crystal  symmetry  system  method  remark  result
cadmium selenide (CdSe)  P63mc  slip by 1/3[2-1-10] on (0001), on the shuffle plane  LDA on r2SCAN geometries  not checked against measurements  unstable stacking fault energy (also relaxed sideways) 404 mJ/m²
TiSi2  P6222  slip by [0001] on (01-10), between atomic planes 0.66 Å apart  LDA on r2SCAN geometries  not checked against measurements  unstable stacking fault energy (relaxed only along the normal) 2795 mJ/m²
intermetallic IrAl  Pm-3m  slip by [001] on (110), ε_⊥ = −3% (tension positive), energies as enthalpies at the resulting constant normal stress  RPBE on r2SCAN geometries  not checked against measurements; the true top may lie between two points  unstable stacking fault energy (also relaxed sideways) 1013 mJ/m²
Zr  P63/mmc  slip by 1/3[-12-10] on (10-11)  RPBE on r2SCAN geometries  not checked against measurements  unstable stacking fault energy (also relaxed sideways) 606 mJ/m²
CdS  P63mc  slip by 1/3[-12-10] on (10-10), between atomic planes 2.42 Å apart, under 3% tensile strain along the plane's normal, counting the work against that constant stress  HSE06 on r2SCAN geometries  not checked against measurements  unstable stacking fault energy (relaxed only along the normal) 603 mJ/m²
gallium antimonide (GaSb)  F-43m  slip by 1/2[1-10] on (111), shuffle set, n = 10×10²⁰ cm⁻³  DFT (r2SCAN)  not checked against measurements  unstable stacking fault energy (also relaxed sideways) 683 mJ/m²; fraction of the slip at the energy's maximum (also relaxed sideways) 0.5
Pd  Fm-3m  slip by 1/6[11-2] on (111), ε_⊥ = −3% (tension positive), energies as enthalpies at the resulting constant normal stress  DFT (r2SCAN)  not checked against measurements  unstable stacking fault energy (relaxed only along the normal) 307 mJ/m²; fraction of the slip at the energy's maximum (relaxed only along the normal) 0.6; greatest restoring stress (relaxed only along the normal) 5.17 GPa; fault energy after the whole slip (relaxed only along the normal) 203 mJ/m²
C1 Si1  P63mc  slip by 1/3[2-1-10] on (0001), polytype 4H, slip on the shuffle plane, hole density n_h = 2×10²⁰ /cm³  DFT (r2SCAN)  not checked against measurements  unstable stacking fault energy (also relaxed sideways) 3993 mJ/m²; fraction of the slip at the energy's maximum (also relaxed sideways) 0.5
W  Im-3m  slip by 1/2[1-11] on (110), under 3% compressive strain along the plane's normal, counting the work against that constant stress  PBEsol on r2SCAN geometries  not checked against measurements  unstable stacking fault energy (relaxed only along the normal) 2115 mJ/m²
indium nitride (InN)  P63mc  slip by 1/3[-12-10] on (10-10), cut through the narrow interlayer gap, 1.02 Å wide  PBEsol on r2SCAN geometries  not checked against measurements  unstable stacking fault energy (relaxed only along the normal) 2247 mJ/m²
ZnSe  F-43m  slip by 1/2[1-10] on (111), in the shuffle set, under 2% tensile biaxial strain in the plane  PBEsol on r2SCAN geometries  not checked against measurements  unstable stacking fault energy (relaxed only along the normal) 839 mJ/m²
cobalt silicide (CoSi2)  Fm-3m  slip by 1/2[1-10] on (111), interplanar spacing at the slip plane 1.54 Å, 3% compressive strain normal to the slip plane, work against the constant normal stress included  LDA on r2SCAN geometries  not checked against measurements  unstable stacking fault energy (relaxed only along the normal) 1918 mJ/m²
NbSi2  P6222  slip by 1/3[2-1-10] on (01-10), between atomic planes 0.66 Å apart  PBEsol on r2SCAN geometries  not checked against measurements  unstable stacking fault energy (relaxed only along the normal) 2914 mJ/m²
cadmium telluride (CdTe)  F-43m  slip by 1/6[11-2] on (111), glide-set plane neighbouring an intrinsic fault, as for twin growth  HSE06 on r2SCAN geometries  not checked against measurements  unstable stacking fault energy (relaxed only along the normal, relative to the perfect crystal) 497 mJ/m²; fault energy after the whole slip (relaxed only along the normal, relative to the perfect crystal) 11.2 mJ/m²
indium phosphide (InP)  P63mc  slip by 1/3[-12-10] on (10-10), slip between atomic layers separated by 2.41 Å  DFT (r2SCAN)  not checked against measurements  unstable stacking fault energy (relaxed only along the normal) 1016 mJ/m²; fraction of the slip at the energy's maximum (relaxed only along the normal) 0.5; greatest restoring stress (relaxed only along the normal) 8.05 GPa
Ru  Fm-3m  slip by 1/6[11-2] on (111)  LDA on r2SCAN geometries  not checked against measurements  unstable stacking fault energy (relaxed only along the normal) 619 mJ/m²; fault energy after the whole slip (relaxed only along the normal) -601 mJ/m²